formula & symmetry & system & functional & remark & result \\
\hline
SmTl3 & Pm-3m & (111) surface, 5.5 Å film & PBEsol & doubtful & density of states N(E) averaged over approximately E$_F$ ± 0.2 eV 3.049 states/eV per atom \\
MgTaN2 & I41/amd & (101) surface, 11.5 Å film & MS-B86bl & - & density of states N(E) averaged over approximately E$_F$ ± 0.2 eV 0.258 states/eV per atom \\
(10$\bar{1}$0) Ta$_4$Nb$_5$ surface & P$\bar{3}$m1 & film 12.0 angstroms in thickness & HSE06 & - & density of states N(E) averaged over approximately E$_F$ ± 0.2 eV 1.026 states/eV per atom \\
(010) Ni$_3$Si$_4$ surface & C2/m & film 7.2 angstroms in thickness & MS1 & - & density of states N(E) averaged over approximately E$_F$ ± 0.2 eV 0.499 states/eV per atom \\
MnFePtNi$_3$ & P4mm & - & HSEsol & - & density of states N(E) averaged over approximately E$_F$ ± 0.2 eV 0.366 states/eV per atom; spin polarization near the Fermi level -38.29 %; largest on-site spin moment 3.893 μ_B \\
(010) MnFeGe surface & Pmmn & film 7.5 angstroms in thickness & r²SCAN & - & density of states N(E) averaged over approximately E$_F$ ± 0.2 eV 0.667 states/eV per atom; spin polarization near the Fermi level -44.29 %; largest on-site spin moment 4.043 μ_B \\
(10$\bar{1}$0) NbMnAs surface & P$\bar{6}$2m & film 11.1 angstroms in thickness & r²SCAN & not the ground state & density of states N(E) averaged over approximately E$_F$ ± 0.2 eV 0.592 states/eV per atom; spin polarization near the Fermi level 4.09 %; largest on-site spin moment 4.165 μ_B \\
CaLa$_2$Pd & - & (100)-oriented slab, thickness t ≈ 11 Å (ordered-cell indices) & r²SCAN & - & density of states N(E) averaged over approximately E$_F$ ± 0.2 eV 1.108 states/eV per atom \\
D024 TiPt3 & P63/mmc & (0001) surface, 15.7 Å film & r2SCAN+D3(BJ)-ATM+SOC & - & density of states N(E) averaged over approximately E$_F$ ± 0.2 eV 0.489 states/eV per atom \\
V7Si & I4/mmm & (100) surface, 8.4 Å film & r²SCAN & - & density of states N(E) averaged over approximately E$_F$ ± 0.2 eV 1.224 states/eV per atom \\
(100) ZrPS surface & P4/nmm & film 8.9 angstroms in thickness & mBEEF & - & density of states N(E) averaged over approximately E$_F$ ± 0.2 eV 0.492 states/eV per atom \\
(001) HfIn$_2$ surface & I4$_1$/amd & film 6.7 angstroms in thickness & WC & - & density of states N(E) averaged over approximately E$_F$ ± 0.2 eV 0.559 states/eV per atom \\
YScSe$_2$ & R3m & - & PBEsol & - & density of states N(E) averaged over approximately E$_F$ ± 0.2 eV 0.332 states/eV per atom; Fermi velocity averaged over the Fermi surface 3.008 10⁵ m/s; modulus of rigidity (Hill average) 50.10 GPa; Hill-averaged Young's modulus 126.2 GPa; elastic stiffness c11 138.9 GPa; elastic stiffness c12 48.85 GPa \\
(100) AuSn$_5$Sb$_4$ surface & I4/mmm & film 6.4 angstroms in thickness & PBEsol & doubtful & density of states N(E) averaged over approximately E$_F$ ± 0.2 eV 0.467 states/eV per atom \\
DyPd2In & Fm-3m & - & r²SCAN & - & density of states N(E) averaged over approximately E$_F$ ± 0.2 eV 2.199 states/eV per atom; Fermi velocity averaged over the Fermi surface 1.819 10⁵ m/s; spin polarization near the Fermi level -77.98 %; largest on-site spin moment 4.733 μ_B \\
LaPdGe2 & Cmcm & - & r2SCAN+D3(BJ) & - & density of states N(E) averaged over approximately E$_F$ ± 0.2 eV 0.359 states/eV per atom \\
Ir$_2$CoNi & - & (100)-oriented slab, roughly 7 angstroms thick & HSE12 & - & density of states N(E) averaged over approximately E$_F$ ± 0.2 eV 0.252 states/eV per atom; spin polarization near the Fermi level 24.64 %; largest on-site spin moment 2.287 μ_B \\
(11$\bar{2}$0) Ta$_3$AsP$_2$ surface & P$\bar{6}$m2 & film 8.3 angstroms in thickness & HISS & - & density of states N(E) averaged over approximately E$_F$ ± 0.2 eV 0.228 states/eV per atom \\
LaRhSiN & P4/nmm & (100) surface, 4.0 Å film & r²SCAN & - & density of states N(E) averaged over approximately E$_F$ ± 0.2 eV 0.429 states/eV per atom \\
SrRh2Ga2 & P4/nmm & (100) surface, 8.7 Å film & optB88-vdW & doubtful & density of states N(E) averaged over approximately E$_F$ ± 0.2 eV 0.438 states/eV per atom \\
(111) L12 ZrAl$_3$ surface & Pm$\bar{3}$m & film 4.7 angstroms in thickness & PBEsol & doubtful & density of states N(E) averaged over approximately E$_F$ ± 0.2 eV 0.812 states/eV per atom \\
(100) Y$_2$GaSi$_2$ surface & Immm & film 8.0 angstroms in thickness & HISS & - & density of states N(E) averaged over approximately E$_F$ ± 0.2 eV 0.349 states/eV per atom \\
(001) Pd$_2$Au$_4$In$_3$ surface & C2/c & film 5.1 angstroms in thickness & PBEsol & doubtful & density of states N(E) averaged over approximately E$_F$ ± 0.2 eV 0.497 states/eV per atom \\
(100) SrRuSb$_2$ surface & P4/nmm & film 6.5 angstroms in thickness & v2-sregTM & doubtful & density of states N(E) averaged over approximately E$_F$ ± 0.2 eV 0.642 states/eV per atom \\